## InGaZnO4 quenched into the amorphous state at 270 K ps⁻¹, O atom (bonded to 1 Ga and 3 Zn at 1.82 to 2.35 Å), undefected host, quenched structure no. 5
r²SCAN results
remark: such values missed their lab check; a learned potential made the glass
C_Q(¹⁷O): 3.35 MHz
electric-field-gradient (EFG) asymmetry η: 0.50

## amorphous Ga-Zn oxide (Ga:Zn = 5:1), O atom (bonded to 3 Ga and 1 Zn; 3.06 Å from the defect) at an O vacancy holding one H (charge -1; as H on metal; the missing O was bonded to 2 Ga and 2 Zn; nearest metals Ga at 1.4 Å, Ga at 1.7 Å, Ga at 2.1 Å, Ga at 3.0 Å and Ga at 3.6 Å)
r²SCAN results
remark: such values missed their lab check; a learned potential made the glass; metals trap two of the electrons, and in HSE06 such forms are almost never as stable as charge +1
C_Q(¹⁷O): -1.94 MHz
electric-field-gradient (EFG) asymmetry η: 0.69

## amorphous In-Ga-Zn oxide (In:Ga:Zn = 1:3:2), O atom (bonded to 3 In and 1 Ga at 1.84 to 2.41 Å), defect-free, quenched sample 3
LAK on r²SCAN geometries results
remark: such values missed their lab check; a learned potential made the glass
C_Q(¹⁷O): -2.53 MHz